Formula, Case, Functional, Remark, Orders of magnitude by which uptake on W(110) is faster than on Si3N4 at 250 °C, Orders of magnitude by which uptake on W(110) is faster than on Si3N4 at 400 °C, Orders of magnitude by which uptake on W(110) is faster than on Si3N4 at 550 °C
pristine W(110) compared with an amorphous Si3N4 surface carrying 4.3 NH2 and 4.3 NH groups per nm², "initial uptake of MoCl5 after the inhibitor 1,3-dimethylimidazol-2-ylidene (100 Pa; a full layer wherever it stays), partial pressure of the precursor: 10 Pa", transition-state theory on optB88-vdW//r2SCAN+rVV10 (no better than guessing on published processes), "r2SCAN+rVV10 missed its lab check on sticking probabilities; first steps on ideal surfaces, not a film's selectivity; one patch of a glass that a learned potential made; the slab has a lower form; this approach missed its lab check on selectivity; uptake on Si3N4 may be too high; uptake on W(110) may be too high", 0.0, 0.0, 0.0